First-principles data

formula	system	functional	remark	ΔE, separated reactants → adsorbed products [eV]
amorphous HfO2 with 6.7 OH per nm²	reaction [C4H7O2]* + Hf(NMe2)4 → NMe2* + [C4H7O2]Hf(NMe2)3* (Hf(NMe2)4 = tetrakis(dimethylamido)hafnium) at a full inhibitor layer of butanoic acid (bound by nPrCOOH + OH* → C4H7O2* + H2O; 5.0 per nm²), less one molecule per cell,, 1.19 nm² cell	optB88-vdW//r²SCAN+rVV10	not checked against measurements; one patch of a glass that a learned potential made	1.59